{"compound": "Si(110) surface with all other sites capped by H", "system": "band of the twist of SiH2 bonded to Cl and Si (one mode per cell) at the reacting site after the step SiH2Cl2(g) → SiH2Cl* + Cl* (at two bonded surface atoms (bare Si and bare Si)), cell covering 1.3 square nanometres", "method": "rev-vdW-DF2", "remark": "the product may have lower forms", "ω_harm [cm^-1]": 688}
{"compound": "amorphous SiO2 with 4.1 OH per nm²", "system": "band of the C-C stretch of CH bonded to two C (mixed with the skeletal bend at CH bonded to two C; bend of CH bonded to two C; the 4th highest in wavenumber of 4 such; one mode per cell) at the reacting site after the step O-H* + SiPh(OMe)3 → O-SiPh(OMe)2* + MeOH, 1.5 nm² cell", "method": "r2SCAN+rVV10", "remark": "such values missed their lab check in r2SCAN+rVV10; one small patch, and a learned potential made the glass; the product may have lower forms", "ω_harm [cm^-1]": 1052, "harmonic frequency with H replaced by D [cm^-1]": 856}